low-cristobalite SiO<sub>2</sub>(101) (single-silanol coverage: 4.9 nm⁻²), band of the bend of OH bonded to Ga and Hf (mixed with the Hf-O stretch of O bonded to Ga and Hf; Hf-O stretch of OH bonded to Hf; one mode per cell) at the reacting site after the step Hf-O-H* + GaMe3 → Hf-O-GaMe2* + CH4 (earlier: HfCl4 binds at O-H and loses Cl as HCl, then H2O replaces the grafted group's Cl with OH, releasing HCl (three times)), 1.6 nm² cell by r²SCAN+rVV10 (remark: such values missed their lab check in r2SCAN+rVV10; the product may have lower forms) => harmonic wavenumber 647 cm-1